{"compound": "tantalum(III) nitride (TaN)", "space_group": "P-62m", "system": "Au impurity, rich limits set by the pure elements or spontaneous vacancies, ignoring other compounds", "method": "PBEsol on r2SCAN geometries", "remark": "not checked against measurements; may not be converged with the cell's size; this route is in doubt", "equilibrium interstitial diffusion activation energy Q in the Ta-rich limit, measured from its lowest-energy site [eV]": 7.59, "equilibrium interstitial diffusion activation energy Q in the N-rich limit, measured from its lowest-energy site [eV]": 10.28}
{"compound": "molybdenum hemicarbide (Mo2C)", "space_group": "Pbcn", "system": "Rh impurity, rich limits set by the pure elements or spontaneous vacancies, ignoring other compounds", "method": "RPBE on r2SCAN geometries", "remark": "not checked against measurements", "equilibrium interstitial diffusion activation energy Q in the Mo-rich limit, measured from its lowest-energy site [eV]": 4.92, "equilibrium interstitial diffusion activation energy Q in the C-rich limit, measured from its lowest-energy site [eV]": 5.20}
{"compound": "vanadium(III) nitride (VN)", "space_group": "P-6m2", "system": "Ir impurity, rich limits set by the pure elements or spontaneous vacancies, ignoring other compounds", "method": "optB86b-vdW on r2SCAN geometries", "remark": "not checked against measurements; this route is in doubt", "equilibrium interstitial diffusion activation energy Q in the V-rich limit, measured from its lowest-energy site [eV]": 9.07, "equilibrium interstitial diffusion activation energy Q in the N-rich limit, measured from its lowest-energy site [eV]": 11.81}
{"compound": "tantalum(IV) carbide (TaC)", "space_group": "Fm-3m", "system": "Cr impurity, rich limits set by the pure elements or spontaneous vacancies, ignoring other compounds", "method": "optB86b-vdW on r2SCAN geometries", "remark": "not checked against measurements", "equilibrium interstitial diffusion activation energy Q in the Ta-rich limit, measured from its lowest-energy site [eV]": 7.23, "equilibrium interstitial diffusion activation energy Q in the C-rich limit, measured from its lowest-energy site [eV]": 7.83}
{"compound": "tantalum disilicide (TaSi2)", "space_group": "P6222", "system": "Sb impurity, rich limits set by the pure elements or spontaneous vacancies, ignoring other compounds", "method": "r2SCAN", "remark": "not checked against measurements", "equilibrium interstitial diffusion activation energy Q in the Ta-rich limit, measured from its lowest-energy site [eV]": 7.15, "equilibrium interstitial diffusion activation energy Q in the Si-rich limit, measured from its lowest-energy site [eV]": 6.46}
{"compound": "tungsten mononitride (WN)", "space_group": "Pm-3m", "system": "Ca impurity, rich limits set by the pure elements or spontaneous vacancies, ignoring other compounds", "method": "optB86b-vdW on r2SCAN geometries", "remark": "not checked against measurements", "equilibrium interstitial diffusion activation energy Q in the W-rich limit, measured from its lowest-energy site [eV]": 6.56, "equilibrium interstitial diffusion activation energy Q in the N-rich limit, measured from its lowest-energy site [eV]": 6.56}
{"compound": "dinickel silicide (Ni2Si)", "space_group": "Pnma", "system": "Ga impurity, rich limits set by the pure elements or spontaneous vacancies, ignoring other compounds", "method": "RPBE on r2SCAN geometries", "remark": "not checked against measurements; this route is in doubt", "equilibrium interstitial diffusion activation energy Q in the Ni-rich limit, measured from its lowest-energy site [eV]": 5.52, "equilibrium interstitial diffusion activation energy Q in the Si-rich limit, measured from its lowest-energy site [eV]": 3.98}
{"compound": "HfB2", "space_group": "P6/mmm", "system": "dissolved Nb, rich limits set by the pure elements or spontaneous vacancies, ignoring other compounds", "method": "optB86b-vdW on r2SCAN geometries", "remark": "not checked against measurements; may not be converged with the cell's size; this route is in doubt", "equilibrium interstitial diffusion activation energy Q in the Hf-rich limit, measured from its lowest-energy site [eV]": 14.89, "equilibrium interstitial diffusion activation energy Q in the B-rich limit, measured from its lowest-energy site [eV]": 18.01}
{"compound": "W2C", "space_group": "P-31m", "system": "dissolved V, rich limits set by the pure elements or spontaneous vacancies, ignoring other compounds", "method": "optB86b-vdW on r2SCAN geometries", "remark": "not checked against measurements", "equilibrium interstitial diffusion activation energy Q in the W-rich limit, measured from its lowest-energy site [eV]": 5.96, "equilibrium interstitial diffusion activation energy Q in the C-rich limit, measured from its lowest-energy site [eV]": 6.04}